First-principles data

We ran OFR2 on neutral antisite yttrium on the iridium sublattice (YIr) in MgYIr4 in F-43m (24-site supercell, all Δμ = 0 relative to the elemental phases) (remark: doubtful: it includes the strain energy of another functional's geometry) and found that its defect formation energy is 0.90 eV.